With HISS, we obtain for threefold-coordinated Si atom bonded to two N and one O, close to the Si2N2O/Si(001) interface (3.5 Å into the amorphous Si2N2O from interface 1, total charge 0, reaction: Si• + HF → Si-F + H) (remark: one path at one site in one model; an end point may not be fully relaxed; not checked against measurements) a reaction energy from separated reactants to separated products of -0.80 eV.
With r²SCAN, we obtain for InAlP2 (P-4m2) with Mg on 6.25% of the In sites (6.8×10²⁰ cm⁻³) (ordered alloy, periodic array of neutral dopants, at the undoped r2SCAN lattice, no spin-orbit coupling) (remark: not checked against measurements) a Fermi level below the valence band edge (undoped host with as many holes in rigid bands) of 0.213 eV and a density of states at the Fermi level (undoped host with as many holes in rigid bands) of 6.8e+21 per eV per cm³.
Calculations on the La_Hf–Ti_Hf center in ordered Hf0.5Zr0.5O2 in Pc (polar orthorhombic phase, Hf and Zr in alternate (001) planes, charge 0, spin 1/2, about C1 symmetry, nucleus: Zr with 7 O at 2.03 to 2.29 Å, 2.26 Å from the atom with the most spin) with r2SCAN on HSE06 geometries (remark: hardly checked against measurements for such a metal; a lower, rearranged state exists; the isotropic part is numerically unsure by about 3 MHz; the isotropic part lacks core polarization; in a test radical the isotropic part was over 25% off the all-electron value) yield an isotropic ⁹¹Zr hyperfine coupling a of 5.83 MHz.
Calculations on Si-Si bond scission of SiH3-SiH3 by water in aqueous solution (silicon cluster model) (1 additional explicit water molecule(s), neat water, direct mechanism without adduct) with r2SCAN-D4/SMD//B3LYP-D4 (remark: this method missed its lab check; the change with temperature is unreliable) yield a log10 of the Eyring rate per bond in s⁻¹ (80 °C, in pure water) of -10.3 and a log10 of the Eyring rate per bond in s⁻¹ (160 °C, in pure water) of -7.1.
Calculations on the band of the Al-F stretch of F bonded to two Al (mixed with the symmetric Al-F stretch of F bonded to two Al; motion of the slab's own bonds; 20 modes per cell) on fluorinated α-Al2O3(0001), with 15.3 bridging F per nm² (cell area 1.4 nm²) with r2SCAN+rVV10 yield a mean length of the stretching bonds of 1.759 Å, a Cartesian force constant between the bond's two atoms (along the bond) of 12.6 eV/Å² and a share of the named motion in the band of 71 %.
Calculations on the reaction B-O + HBr → B-Br + H-O of one molecule with one B-O bond in borophosphosilicate glass with three B and two P to 14 Si (modelled as Si28B6P4O75) (at one 1.35 Å bond picked as typical, with the attacked B bonded to 3 O, and the leaving O to 1 B and 1 Si at an angle of 142° to the bond, in the product) with r2SCAN+rVV10 (remark: the glass is a bond-switching model) yield a distance from the attacked B to the leaving O of 2.68 Å, a distance from the attacked B to the molecule's Br of 1.92 Å, a distance from the molecule's Br to the transferred H of 3.85 Å and a distance from the leaving O to the transferred H of 0.97 Å.
Calculations on tantalum disilicide (TaSi2) in P6_222 (C40 phase, under uniaxial tensile stress along [2-1-10]) with RPBE yield a true tensile stress (at 1% tensile strain) of 3.06 GPa, a true tensile stress (at 2.5% tensile strain) of 7.22 GPa, a true tensile stress (at 5% tensile strain) of 13.2 GPa, a true tensile stress (at 7.5% tensile strain) of 18.0 GPa, a true tensile stress (at 10% tensile strain) of 21.7 GPa and a true tensile stress (at 12.5% tensile strain) of 24.3 GPa.
With DD-PBE0 on HSE06 geometries, we obtain for the F_C–Mg_Si center in 4H-silicon carbide (4H polytype, charge 0, spin 1/2, on the hexagonal site of C and the quasi-cubic site of Si, about C1 symmetry, nucleus: Si with 4 C at 1.88 to 1.89 Å, 2.92 Å from the atom with the most spin) (remark: this charge is never the stable one; the isotropic part lacks core polarization) an isotropic ²⁹Si hyperfine coupling a of -35.1 MHz and an axial ²⁹Si hyperfine coupling b (A∥ = a + 2b) of -2.38 MHz.
Calculations on gaseous MnCp(CO)2(NH3) (name: amminedicarbonyl(cyclopentadienyl)manganese) with ωB97M-V//ωB97X-D3(BJ) (remark: not checked against measurements; the double hybrid and the other functionals disagree) yield an adiabatic ionization energy of 6.06 eV and an adiabatic electron affinity (the anion is in loosely held pieces) of 0.47 eV.
Calculations on the bond-breaking step HCOOH* → HCOO* + H* on fluorine-precovered rhodium (111), 9.9 F nm⁻² (surface cell area 1.01 nm²) with RPBE//rev-vdW-DF2 (remark: the barrier may be too high, as the path starts above the reactants' lowest state) yield an activation barrier from the adsorbed reactant of 1.91 eV and a reverse activation barrier from the separately adsorbed products of 1.12 eV.
With r2SCAN+rVV10//rev-vdW-DF2, we obtain for the reaction SiH3Cl* → SiH3* + Cl* on Si-terminated C54-TiSi2(111) precovered with 15.4 F per nm² (1.36 nm² cell) (remark: the same calculation in rev-vdW-DF2 missed its lab check on clean surfaces' barriers; the layer has a lower arrangement that the search missed; the barrier may be too high, as the path starts above the reactants' lowest state; the surface itself rearranges; counts from the reactant's rearranged layer; the top may be too high, as its layer is in a higher form than the reactant's; may include a further rebuilding of the surface; it binds differently on the clean surface) an energy of the transition state less that on the clean surface, both relative to the gas of 1.86 eV.
With PBEsol + defect scattering theory, we obtain for interstitial B next to a vacancy of Al in Al in Fm-3m a residual resistivity in the dilute limit of 3.43 μΩ cm per at.%.